With LAK on r2SCAN geometries, we obtain for a Zn atom (bonded to 4 O; 3.91 Å from the defect) at interstitial H (charge -1; as H on metal; nearest metals In at 1.8 Å, In at 2.6 Å, In at 3.2 Å, In at 3.4 Å and Ga at 3.4 Å) in amorphous mixed oxide of indium, gallium and zinc in the atomic proportions 1:2:1 (remark: such values missed their lab check; a learned potential made the glass; usually not the lowest form at this charge) a ⁶⁷Zn NQCC (C_Q) of -15.4 MHz.
With r²SCAN, we obtain for a Zn atom (bonded to 4 O at 1.86 to 2.12 Å) in low-density a-InGaZnO4 (ρ = 5.24 g/cm³) (pristine, quenched model 3) (remark: such values missed their lab check; a learned potential made the glass) a ⁶⁷Zn NQCC (C_Q) of 25.7 MHz and an asymmetry parameter η of the electric field gradient tensor of 0.83.
With LAK on r2SCAN geometries, we obtain for a Zn atom (bonded to 5 O; 3.37 Å from the defect) at interstitial H (charge -1; as H on metal; nearest metals Zn at 1.7 Å, In at 2.1 Å, Zn at 2.3 Å, Ga at 2.6 Å and In at 3.2 Å) in amorphous In-Ga-Zn oxide (In:Ga:Zn = 1:1:2) (remark: such values missed their lab check; a learned potential made the glass; usually not the lowest form at this charge) a ⁶⁷Zn NQCC (C_Q) of -22.2 MHz.
With LAK on r2SCAN geometries, we obtain for a Zn atom (bonded to 4 O; 3.07 Å from the defect) at interstitial H (charge +1; as a hydroxyl; nearest metals Zn at 2.5 Å, Zn at 2.5 Å, In at 2.7 Å, In at 2.9 Å and Zn at 3.1 Å) in amorphous In-Zn oxide (In:Zn = 1:2) (remark: such values missed their lab check; a learned potential made the glass; includes a lasting rearrangement of the glass) a ⁶⁷Zn NQCC (C_Q) of -11.0 MHz.